rev-vdW-DF2 run on lone Na adatom on Cl/Si(111) with every first-layer Si atom bearing one Cl (remark: the same calculation in r2SCAN+rVV10 missed its lab check on barriers) finished: activation energy for adatom hopping along the easiest direction = 0.149 eV
GGA-PBEsol run on single Co adatom on Cl-covered Ir(111) (θ_Cl = 0.25 ML) (remark: not checked against measurements; a lower route may have been missed; it has partly or wholly broken a bond of the surface; the added element's arrangement is assumed) finished: activation energy for adatom hopping along the easiest direction = 0.555 eV
r²SCAN+rVV10 run on lone Pt atom adsorbed on Cu(111) with both in-plane lattice constants expanded by 1.5% (remark: not checked against measurements) finished: activation energy for adatom hopping along the easiest direction = 0.060 eV
GGA-PBEsol run on single Re atom adsorbed on Al(111) (remark: the same calculation in r2SCAN+rVV10 missed its lab check on barriers; the adatom is metastable, as it's lower once it enters or rearranges the surface; functionals disagree on its spin) finished: activation energy for adatom hopping along the easiest direction = 0.232 eV, activation energy for adatom exchange with a surface atom = 0.074 eV
HSE06//r²SCAN+rVV10 run on Ru adatom on monolayer WSe2, biaxial tensile strain ε = 3%, single-adatom limit (remark: the same calculation in r2SCAN+rVV10 missed its lab check on barriers) finished: activation energy for adatom hopping along the easiest direction = 1.040 eV
RPBE run on a single Cu adatom on Au(111) under 3% of biaxial tension (remark: not checked against measurements) finished: activation energy for adatom hopping along the easiest direction = 0.078 eV, activation energy for adatom exchange with a surface atom = 0.237 eV
GGA-PBEsol run on a single Co adatom on Ag(111) under 3% of biaxial tension (remark: not checked against measurements) finished: activation energy for adatom hopping along the easiest direction = 0.060 eV